First-principles data

Compound  Space group  Functional  Result
GeN4H10F6  No. 14  r2SCAN+rVV10  average net Bader charge per Ge atom 2.78 e; average net Bader charge per N atom -0.76 e; average net Bader charge per H atom 0.48 e; average net Bader charge per F atom -0.76 e
TaPt3Zn2  P4/mmm  r²SCAN  average net Bader charge per Ta atom 1.29 e; average net Bader charge per Pt atom -0.84 e; average net Bader charge per Zn atom 0.62 e